Calculations on the reaction C2* → 2 C* on Mo/Si-terminated tetragonal MoSi2(110) with optB88-vdW//rev-vdW-DF2 (remark: not checked against measurements) yield a reaction energy E<sub>rxn</sub>, non-interacting separate adsorbates of -0.39 eV.